Simulation summary

K3PdHS2O6Cl2 [No. 36] by r2SCAN shifted to the HSE06 gap -> n_a(589 nm) 1.88, real part of the refractive index for E ∥ b at 589 nm 1.73, refractive index n_c at 589 nm 1.71
Gd2MnSbO7 [No. 74] by r2SCAN+U shifted to the HSE06 gap -> n_a(589 nm) 2.22, real part of the refractive index for E ∥ b at 589 nm 2.08, refractive index n_c at 589 nm 2.12
C16H6AuCuF10N2 [No. 1] by r2SCAN+rVV10 shifted to the HSE06 gap -> refractive index at 589 nm in a direction 24° from the a axis 1.64, principal refractive index at 589 nm (47° from b) 1.86, principal refractive index at 589 nm (44° from b) 2.02
Ga5P3Se3 [No. 25] by r2SCAN shifted to the HSE06 gap -> n_a(589 nm) 3.04, real part of the refractive index for E ∥ b at 589 nm 3.07, refractive index n_c at 589 nm 3.08
CdZnF4 [No. 88] by r2SCAN shifted to the HSE06 gap -> ordinary refractive index at 589 nm 1.56, refractive index n_c at 589 nm 1.55
TlHgVO5 [No. 15] by r2SCAN shifted to the HSE06 gap -> RI at 589 nm (almost normal to the bc plane) 2.15, refractive index at 7° from [001] at a wavelength of 589 nm 2.28, real part of the refractive index for E ∥ b at 589 nm 2.39
Rb2NpF6 [No. 63] by r2SCAN shifted to the HSE06 gap -> n_a(589 nm) 1.54, real part of the refractive index for E ∥ b at 589 nm 1.53, refractive index n_c at 589 nm 1.51
GdTa3O9 [No. 11] by r2SCAN shifted to the HSE06 gap -> refractive index at 20° from [001] at a wavelength of 589 nm 2.13, refractive index at 589 nm in a direction 22° from the a axis 2.20, real part of the refractive index for E ∥ b at 589 nm 2.23
K2N2Se [No. 15] by r2SCAN+rVV10 shifted to the HSE06 gap -> n(589 nm) for E ⊥ bc 2.28, refractive index n_c at 589 nm 2.28, real part of the refractive index for E ∥ b at 589 nm 2.30
Li2CeSmSe4 [P2/m] by r2SCAN shifted to the HSE06 gap -> n(589 nm) for E ⊥ bc 2.34, real part of the refractive index for E ∥ b at 589 nm 2.45, refractive index n_c at 589 nm 2.45
SrRhPuO6 [No. 163] by r2SCAN shifted to the HSE06 gap -> ordinary refractive index at 589 nm 2.91, refractive index n_c at 589 nm 2.30
BaMgBiH [No. 156] by r2SCAN+rVV10 shifted to the HSE06 gap -> ordinary refractive index at 589 nm 3.77, refractive index n_c at 589 nm 3.32
K2CeEr2S6 [No. 12] by r2SCAN+rVV10 shifted to the HSE06 gap -> RI (λ = 589 nm, ⊥ ab plane) 2.13, n_a(589 nm) 2.44, real part of the refractive index for E ∥ b at 589 nm 2.44
CsKPtBi2 [No. 51] by r2SCAN shifted to the HSE06 gap with spin–orbit coupling -> n_a(589 nm) 3.14, real part of the refractive index for E ∥ b at 589 nm 2.53, refractive index n_c at 589 nm 2.99
Na2TiV2O6 [C2/m] by r2SCAN+U shifted to the HSE06 gap -> refractive index (589 nm, nearly ⊥ ab plane) 1.86, refractive index at 589 nm in a direction 7° from the a axis 2.16, real part of the refractive index for E ∥ b at 589 nm 2.36
hexagonal holmium oxide by r2SCAN shifted to the HSE06 gap -> ordinary refractive index at 589 nm 2.03, refractive index n_c at 589 nm 1.99 [experimental value: Ho2O3 (C, Ia-3): refractive index = 1.963 (at 589 nm)]
SrSbS2I [P21/m] by r2SCAN+rVV10 shifted to the HSE06 gap -> RI at 589 nm (almost normal to the bc plane) 2.29, refractive index at 5° from [001] at a wavelength of 589 nm 2.50, real part of the refractive index for E ∥ b at 589 nm 3.07
K3Sb(NO3)3F3 [Cmc21] by r2SCAN shifted to the HSE06 gap -> n_a(589 nm) 1.66, real part of the refractive index for E ∥ b at 589 nm 1.56, refractive index n_c at 589 nm 1.57
Tl2CaMgCl6 [No. 12] by r2SCAN+rVV10 shifted to the HSE06 gap -> RI at 589 nm (almost normal to the bc plane) 1.91, real part of the refractive index for E ∥ b at 589 nm 1.91, refractive index at 4° from [001] at a wavelength of 589 nm 1.93
K2BeH4 [No. 62] by r2SCAN shifted to the HSE06 gap -> n_a(589 nm) 1.64, real part of the refractive index for E ∥ b at 589 nm 1.65, refractive index n_c at 589 nm 1.65
C4H12BrP [No. 186] by r2SCAN+rVV10 shifted to the HSE06 gap -> ordinary refractive index at 589 nm 1.60, refractive index n_c at 589 nm 1.59
ilmenite-type NaMgCl3 by r2SCAN shifted to the HSE06 gap -> ordinary refractive index at 589 nm 1.67, refractive index n_c at 589 nm 1.66 [experimental value: NaMgCl3 (phase not stated): refractive index = 1.604 (at 589 nm, middle principal value), refractive index = 1.586 (at 589 nm, least principal value)]
LiBa2Si3 [No. 70] by r2SCAN shifted to the HSE06 gap -> n_a(589 nm) 3.48, real part of the refractive index for E ∥ b at 589 nm 3.23, refractive index n_c at 589 nm 3.54
tin niobate (SnNb2O6) [No. 146] by r2SCAN shifted to the HSE06 gap -> ordinary refractive index at 589 nm 2.36, refractive index n_c at 589 nm 2.42
La2ScAlS6 [No. 14] by r2SCAN shifted to the HSE06 gap -> refractive index at 589 nm in a direction 7° from the a axis 2.76, refractive index (589 nm, nearly ⊥ ab plane) 2.76, real part of the refractive index for E ∥ b at 589 nm 2.80
Na3Cr3GeO8 [No. 166] by r2SCAN+U shifted to the HSE06 gap -> ordinary refractive index at 589 nm 1.97, refractive index n_c at 589 nm 1.80
BaLaMnNbO6 [No. 1] by r2SCAN+U shifted to the HSE06 gap -> refractive index (589 nm, nearly ⊥ ab plane) 2.21, principal refractive index at 589 nm (23° from b) 2.22, refractive index at 589 nm in a direction 8° from the a axis 2.23
C18H15AlCl3P [No. 2] by r2SCAN+rVV10 shifted to the HSE06 gap -> refractive index at 36° from [001] at a wavelength of 589 nm 1.75, refractive index at 589 nm in a direction 44° from the a axis 1.83, refractive index at 589 nm in a direction 46° from the a axis 1.88
Li2IBr [P3m1] by r2SCAN+rVV10 shifted to the HSE06 gap -> ordinary refractive index at 589 nm 1.78, refractive index n_c at 589 nm 1.79
SrMgO2 [No. 62] by r2SCAN shifted to the HSE06 gap -> n_a(589 nm) 1.80, real part of the refractive index for E ∥ b at 589 nm 1.80, refractive index n_c at 589 nm 1.81
Cs2OsCl2F4 [Fmmm] by r2SCAN+rVV10 shifted to the HSE06 gap -> n_a(589 nm) 1.84, real part of the refractive index for E ∥ b at 589 nm 1.68, refractive index n_c at 589 nm 1.65
LiAgBr2 [No. 115] by r2SCAN+rVV10 shifted to the HSE06 gap -> ordinary refractive index at 589 nm 1.85, refractive index n_c at 589 nm 1.87